First-principles data

PBEsol run on Cu2Al3 [No. 164], off-center Cl on the Al site, the 1a Al site (remark: not checked against measurements; a lower pair with a displaced host atom isn't counted; only metastable, as the same atoms are lower as a pair) finished: formation energy above that of the most favorable Cl site, at the Cu-rich extreme where the formation energy of a native defect falls to zero = 0.48 eV
r²SCAN+rVV10 on rescaled rev-vdW-DF2 geometries run on single Ge-for-Ti substitution 2.8 Å deep in the Si/Ti-terminated C54-TiSi2(131) slab, axes a < b < c, Ge relaxes off the site (remark: the same calculation in rev-vdW-DF2 missed its lab check on pure metals; metastable, as a structure with a displaced host atom lies lower) finished: formation energy of substitutional Ge on the Ti site (referenced to the elemental solids) = 4.29 eV, E_seg (vs. equivalent site 4.6 Å deep, negative when this site is preferred) = -0.07 eV
HSE06 run on h-BN [P63/mmc], Al on B's site next to N on B's site, at the measured lattice, charge +1, spin 1/2, about C1 symmetry finished: integrated spin density summed over all Al sites = 0.01 electrons, integrated spin density summed over all B sites = 0.09 electrons, integrated spin density summed over all N sites = 0.89 electrons
r²SCAN molecular dynamics run on reconstructed bare monoclinic HfO2(001) with O then replaced by S at 8.5 per nm², recoil ejection of HfS from the surface, kick along the outward normal to the group HfS as a whole with ligands that it shared with its neighbours, which has 2 Hf-O, 3 Hf-S and 1 S-Hf bonds to the surface and whose Hf lies 1.38 Å below the highest atom, 1.06 nm² cell at 0 K, one trajectory after a recoil of 15.58 eV, the departing fragment being the kicked atoms with any ligands that hung on them, less any that have broken away finished: F_max, restoring force on the departing fragment = 5.34 eV/Å, elevation gain of the outgoing fragment where the pull-back force peaks = 0.64 angstrom
r2SCAN run on diffusion of the pair of substitutional Ge and a vacancy on Al sites along the Σ3 (112)[1-10] symmetric tilt grain boundary in L12 Al3Sc (remark: not checked against measurements) finished: migration energy along [1-10] = 1.35 eV, migration energy along [11-1] = 1.49 eV, migration barrier along the easiest direction, referenced to bulk = 0.13 eV, migration barrier in the easiest direction minus the bulk's, plus the segregation energy = -0.77 eV
HSE06-D3(BJ)//r²SCAN+rVV10 run on β-Si3N4(0001) with 6.0 NH2 and 6.0 NH per nm², reaction N-H* + SiH3Cl → N-SiH3* + HCl (first ligand exchange), 1.50 nm² cell finished: computed band gap of the thin slab before the reaction step (surface states included) = 4.14 eV, vacuum-aligned highest occupied eigenvalue of the initial slab = -4.86 eV, E_LUMO of the slab vs. vacuum (before the step) = -0.72 eV, computed final-state band gap E_g of the thin slab (with surface states, without any gas-phase product) = 4.33 eV, ε_HOMO of the product slab relative to the vacuum level after removal of any volatile product = -5.14 eV, lowest unoccupied energy level of the product slab with respect to vacuum, without any gaseous by-product = -0.81 eV
RPBE//rev-vdW-DF2 run on elementary step H2O* + F* → HF* + OH* on Ir(100) (remark: not checked against measurements) finished: energy of reaction with all species adsorbed separately = -0.12 eV
PBEsol ΔSCF on r²SCAN+rVV10 geometries run on clean In0.5Ga0.5As(110), surface Ga atom (bonded to 3 As, and to Cl of the adsorbate; 0.6 Å below the adsorbate-free surface's top heavy atom) beside intact adsorbed HfCl4, coverage 0.69 per nm² (remark: its lab check passed, but had no case like this; the alloy is an ordered stand-in) finished: ΔE_B(Ga 2p3/2) relative to the substrate line = 0.04 eV